DFT results

ordered In0.5Ga0.5Se (I222, orthorhombic) (-1% uniaxial strain along [010]) was studied in PBEsol, where its mean atomic volume equals 24 A^3/atom. ordered Ge0.25Si0.75O2 (P3, trigonal) was studied in PBEsol, where its mean atomic volume equals 16 A^3/atom.